Simulation summary

formula & symmetry & theory & remark & La$_{2}$ScLuO$_{6}$–La$_{2}$AlLuO$_{6}$ mixing energy (Pm endmembers as reference) [meV per atom] \\
\hline
Lu$_{2}$AlScLa$_{4}$O$_{12}$ & Cm, no. 8 & SevenNet-l3i5+D3(BJ) (machine-learned potential) & doubtful: the cell and its end members may not have kept one structure & 4.531 \\